Crystal, Space group, Theory, Magnitude of the largest Ni magnetic moment within atomic spheres [μ_B]
ZnNiF5, P21/c, hybrid DFT (HSE06), 0.87